Computed values

crystal & system & functional & remark & average length of the stretching bonds [angstrom] \\
\hline
α-quartz SiO₂(0001) covered with geminal silanols at a density of 9.7 nm⁻² & band of the Si-O stretch of OH bonded to Si (the lower in wavenumber of 2 such; one mode per cell) at the reacting site after the step O-H* + SiMe3(NMe2) → O-SiMe3* + HNMe2, 1.4 nm² cell & rev-vdW-DF2 & the product may have lower forms & 1.629 \\